Calculated properties

ωB97X-D3(BJ) predicts that the formation of MoH(CH2CHCHCH2)2(NH2) from Mo(CH2CHCHCH2)2 and NH3 by gas-phase oxidative addition has a Δ‡S at 298 K and 1 bar (singlet PES, referenced to separated reactants) of -181.1 J/(mol K) and a vibrational zero-point component of Δ‡H on the singlet PES referenced to the separated reactants of 7.3 kJ mol⁻¹.

optB88-vdW//rev-vdW-DF2 gives the surface reaction N2H4(ads) → 2 NH2(ads) on Ru(10-15) with 1.8 preadsorbed acetylacetonate ligands per nm² (1.69 nm² cell, acac: acetylacetonate) (remark: the same calculation in rev-vdW-DF2 missed its lab check on clean surfaces' barriers; any barrier to entering the layer is left out) a transition-state energy relative to the gas-phase reactant of -2.07 eV.

r2SCAN gives one additional F atom incorporated in an amorphous Ru70Ta30 matrix (ensemble average over cells) (remark: not checked against measurements; the glass itself settled at a site, which makes this unsure; a most stable site has a host atom moved to another place, and a lower one may have been missed; an unconverged hop may be higher; a learned potential made the glass) a quantum zero-point correction to the diffusion activation energy of -0.01 eV.

HSE06 ΔSCF on r2SCAN+rVV10 geometries gives an N atom (in FN; bonded to F, and to Si and Ge of the surface) of reacted NF3 (split into FN (on Ge and Si), F (on Si) and F (on Ge)) on Si0.5Ge0.5(100)-(2×1):Cl with one Cl per dimer atom (adsorption density 0.82 nm⁻²) (remark: one random arrangement of the alloy; other products may be lower; less sure, as electrons probably drifted into a level that the hole pulls down) a BE(N 1s) relative to E_vac of the surface prior to adsorption (single-line experimental calibration) of 405.00 eV.